Simulation summary

compound & symmetry & theory & result \\
\hline
Ti$_{3}$NbN$_{4}$ & Pm$\bar{3}$m, no. 221 & SevenNet-l3i5 (machine-learned potential) & lowest optical phonon at the zone centre (negative if imaginary) 162.5 cm⁻¹ \\
ZrNi2 & Fd-3m & MACE-MPA-0 (machine-learned potential) & formation energy -0.41 eV/atom \\